| compound | space group | system | functional | remark | result |
|---|---|---|---|---|---|
| MgLa3In12 | P4/mmm | neutral Mg-on-In antisite (site 2 of 5), 32-atom cell | PBEsol | - | electronic DOS in a window of about ±0.4 eV centered on the Fermi energy 0.467 states/eV per atom |
| SbNbSe4 | C2/m | - | PBEsol | - | electronic DOS in a window of about ±0.4 eV centered on the Fermi energy 0.318 states/eV per atom |
| Nb3Se4 | P63/m | - | vdW-DF-C09 | - | electronic DOS in a window of about ±0.4 eV centered on the Fermi energy 0.465 states/eV per atom |
| La6CaTe8 | I4/mmm | - | PBEsol | doubtful | electronic DOS in a window of about ±0.4 eV centered on the Fermi energy 0.462 states/eV per atom |
| Co9B2Ge4 | I-42m | - | r²SCAN+rVV10 | - | electronic DOS in a window of about ±0.4 eV centered on the Fermi energy 0.591 states/eV per atom; spin polarisation near the Fermi level -30.43 %; maximum local spin moment 0.952 μ_B |
| MgLa2Ir3Ge4 | C222 | Sb substituting for Ge (site 1 of 3), 1 in 12 | GAM | - | electronic DOS in a window of about ±0.4 eV centered on the Fermi energy 0.648 states/eV per atom |
| Ni8Sb | I4/mmm | - | LDA | - | electronic DOS in a window of about ±0.4 eV centered on the Fermi energy 1.588 states/eV per atom; spin polarisation near the Fermi level -17.90 %; maximum local spin moment 0.234 μ_B |
| Ni5Pd4 | I4/mmm | neutral Pd-site vacancy (V_Pd), 27 atoms/cell | HSE06 | doubtful: the cells may be in different spin or electronic states, so their differences needn't come from the stated change | electronic DOS in a window of about ±0.4 eV centered on the Fermi energy 0.319 states/eV per atom; spin polarisation near the Fermi level -34.32 %; total spin moment m_s of the cell 17.56 μ_B; maximum local spin moment 1.337 μ_B |
| Al4Cu3Co | P4/mmm | Si at the Al position (Si_Al) (next to 6 Al and 8 Cu), substituted fraction x = 1/16 | r²SCAN | - | electronic DOS in a window of about ±0.4 eV centered on the Fermi energy 0.218 states/eV per atom; spin polarisation near the Fermi level 4.08 %; total spin moment m_s of the cell 2.692 μ_B; maximum local spin moment 0.862 μ_B |
| GaPt6Ba2As | R-3m | neutral interstitial Ga (Ga_i), 30 atoms/cell | PBEsol | - | electronic DOS in a window of about ±0.4 eV centered on the Fermi energy 0.398 states/eV per atom |
| Ni2AgTe3 | P-3m1 | - | HSE12s | - | electronic DOS in a window of about ±0.4 eV centered on the Fermi energy 0.177 states/eV per atom |
| indium(III) antimonide-IV | Cmcm | Te at the In position (Te_In) (site 2 of 2), substituted fraction x = 1/12 | HSE06 | - | electronic DOS in a window of about ±0.4 eV centered on the Fermi energy 0.341 states/eV per atom |
| NiPt5GeSi2 | Cm | neutral Pt-site vacancy (V_Pt) (11-fold site), 27 atoms/cell | PBEsol | - | electronic DOS in a window of about ±0.4 eV centered on the Fermi energy 0.274 states/eV per atom |
| Co3NiSi8 | P4/mmm | Al substituting for Co (site 1 of 2), 1 in 12 | LDA | - | electronic DOS in a window of about ±0.4 eV centered on the Fermi energy 0.236 states/eV per atom |
| GaRu5Zr4 | P4/mmm | - | r²SCAN+SOC | - | electronic DOS in a window of about ±0.4 eV centered on the Fermi energy 0.271 states/eV per atom |
| Hf5Ru6Sn | Immm | - | r²SCAN+rVV10 | - | electronic DOS in a window of about ±0.4 eV centered on the Fermi energy 0.147 states/eV per atom |